Calculated properties

Crystal, Case, Method, Remark, Initial-state In 1s core-level shift (CLS) from the mean In binding energy in the defect-free film [eV], "In 1s BE shift (initial state only, same atom, defective minus pristine) [eV]"
amorphous InGaZnO4 of low density (5.53 g/cm³), "In atom (bonded to 5 O; 3.38 Å from the defect) at an O vacancy (charge 0; the missing O was bonded to 1 In and 2 Ga; nearest metals Ga at 1.5 Å, In at 1.7 Å, Ga at 2.5 Å, Zn at 3.3 Å and In at 3.4 Å)", DFT-r2SCAN, not checked against measurements; a learned potential made the glass; with the core hole its sign may differ, 0.13, -0.27
a-In–Ga–Zn–O with cation ratio In:Ga:Zn = 2:1:1, "In atom (bonded to 4 O and 1 H; to 6 O without the defect; 1.82 Å from the defect) at an O vacancy holding one H (charge -1; as H on metal; the missing O was bonded to 3 In and 1 Zn; nearest metals Ga at 1.6 Å, In at 1.7 Å, In at 2.4 Å, Zn at 3.0 Å and In at 3.6 Å)", DFT-r2SCAN, "not checked against measurements; a learned potential made the glass; metals trap two of the electrons, and in HSE06 such forms are almost never as stable as charge +1; without the cell's charged background, about 0.2 eV higher per unit of positive charge; with the core hole its sign may differ", 0.19, 0.23